Calculated properties

| Crystal | Symmetry | Case | Theory | Remark | Result |
|---|---|---|---|---|---|
| quartz-type germanium(IV) oxide | - | Ge vacancy defect, net spin 0 μB at charge -2 and 1 μB at charge -3, in a metastable form at charge -2 | HISS | a lower electronic state was found; one charge is never the lowest (negative U); an unsure charge correction; one vibration describes it poorly; such values missed their lab check | Huang Rhys factor (charge -2, from the geometry of charge -3) 100; effective phonon energy (charge -2, along the -2/-3 configuration coordinate) 54 meV; effective phonon energy (charge -3, along the -2/-3 configuration coordinate) 21 meV |
| alpha-quartz silicon(IV) oxide | P3$_{2}$21, #154 | F interstitial, net spin 0 μB at charge +1 and 1 μB at charge 0, in a metastable form at charge +1 | r²SCAN | the same atoms are lower as another defect; one vibration describes it poorly; one charge would lose its carrier to a band; from an extrapolated curve; such values missed their lab check | Huang Rhys factor (charge +1, from the geometry of charge 0) 59 |
| wurtzite gallium mononitride | - | complex formed by Ca on the Ga site and P on the N site, net spin 0 μB at charge +1 and 1 μB at charge 0, in a metastable form at charge 0 | r²SCAN | one vibration describes it poorly; from an extrapolated curve; such values missed their lab check | Huang Rhys factor (charge +1, from the geometry of charge 0) 41; Huang Rhys factor (charge 0, from the geometry of charge +1) 94 |
| β-gallium sesquioxide | C2/m, #12 | O self-interstitial, net spin 1 μB at charge -1 and 0 μB at charge -2, in a metastable form at charge -2 | DD-r2SCAN | one charge is never the lowest (negative U); one vibration describes it poorly; such values missed their lab check | Huang Rhys factor (charge -1, from the geometry of charge -2) 100; effective phonon energy (charge -1, along the -1/-2 configuration coordinate) 20 meV; Huang Rhys factor (charge -2, from the geometry of charge -1) 66; effective phonon energy (charge -2, along the -1/-2 configuration coordinate) 34 meV |
| c-elemental silicon | - | complex formed by substitutional Sb and substitutional Te, net spin 1 μB at charge +2 and 0 μB at charge +1 | HSE06 | it has rearranged away from the named sites; the pair isn't bound at some charges; one vibration describes it poorly; such values missed their lab check | Huang Rhys factor (charge +2, from the geometry of charge +1) 65; effective phonon energy (charge +2, along the +2/+1 configuration coordinate) 8 meV; Huang Rhys factor (charge +1, from the geometry of charge +2) 30; effective phonon energy (charge +1, along the +2/+1 configuration coordinate) 10 meV |
| zircon-type ZrSiO$_{4}$ | - | N on the O site, net spin 1 μB at charge +4 and 2 μB at charge +3 | r²SCAN | it has rearranged away from the named sites; the same atoms are lower as another defect; one charge is never the lowest (negative U); one vibration describes it poorly; from an extrapolated curve; such values missed their lab check | Huang Rhys factor (charge +4, from the geometry of charge +3) 54 |
| diamond-cubic germanium | Fd$\bar{3}$m, #227 | complex formed by substitutional As and substitutional C, net spin 0 μB at charge +1 and 1 μB at charge 0 | DD-r2SCAN | a lower electronic state was found; the pair isn't bound at some charges; one vibration describes it poorly; such values missed their lab check | Huang Rhys factor (charge +1, from the geometry of charge 0) 23; effective phonon energy (charge +1, along the +1/0 configuration coordinate) 26 meV; effective phonon energy (charge 0, along the +1/0 configuration coordinate) 13 meV |
| HfZrO$_{4}$ (hafnium zirconate) | Pc, #7 | complex formed by W on the Hf site and the H interstitial, net spin 2 μB at charge +1 and 1 μB at charge 0, in a metastable form at charge +1 | DD-r2SCAN | a lower electronic state was found; one vibration describes it poorly; from an extrapolated curve; such values missed their lab check | Huang Rhys factor (charge 0, from the geometry of charge +1) 25 |